Simulation summary

Task: estimate the DFT (PBEsol) result for an atomically thin sheet of cobalt(II) bromide (CoBr2).
Answer: net moment 1.0 μB per atom

Task: estimate the DFT (LDA) result for In2Ga2Se3Te (#156) (+1% biaxial strain in the (0001) plane).
Answer: volume 28 Å³ per atom

Task: estimate the PW91 result for Ba2ZrPbO6 (barium zirconium lead oxide) (#123) (+3% uniaxial strain along [001]).
Answer: energy relative to the unstrained cell 8.637 meV/atom and uniaxial stress, positive in tension 5.503 GPa

Q: What does DFT (PBE) give for TaMo2 intermetallic (#69)?
A: The Poisson's ratio (Hill average) is 0.318, the longitudinal speed of sound in a polycrystal is 5.452 km/s, the transverse speed of sound in a polycrystal is 2.815 km/s and the elastic Debye temperature is 368.4 K.

Task: estimate the DFT (r2SCAN) result for GeSc2S2Te2 (#119) (remark: doubtful: the gap is so narrow that the bands may be inverted).
Answer: hole mass (harmonic mean over directions) 0.578 m_e

Q: What does PET-OMat-S (machine-learned potential) give for SbVC2 (P63mc)?
A: The volume is 14 Å³ per atom.

Q: What does PBE+D4 give for CdZn2O3 (cadmium zinc oxide) (#44) (+0.75% biaxial strain in the (100) plane)?
A: The energy relative to the unstrained cell is 0.811 meV/atom and the mean in-plane stress, positive in tension is 1.361 GPa.

Task: estimate the r2SCAN0 result for CaMgCl4 (calcium magnesium chloride) (#12) (-1% uniaxial strain along [010]) (remark: doubtful: it includes the strain energy of another functional's geometry).
Answer: energy relative to the unstrained cell 0.799 meV/atom